Computed values

Q: What does ωB97M-V//ωB97X-D3(BJ) give for the gas-phase dissociation InHMe → InH + CH3 (remark: not checked against measurements)?
A: The bond dissociation energy (BDE) at 0 K is 1.15 eV.

Task: estimate the GGA-PBEsol result for the Mg–vacancy pair in Pt (Fm-3m, cubic) (in the lowest form on its migration path) (remark: a rival form or path lies close; this method missed its lab check).
Answer: relaxation volume -7.1 Å³